Calculated properties

We ran r2SCAN+D3(BJ)-ATM on Cs2RbTlCl4 [I4/mmm, #139] (uniaxial [001] strain of -2%) and found that its energy relative to the unstrained cell is 2.099 meV/atom and its uniaxial stress, positive in tension is -0.920 GPa.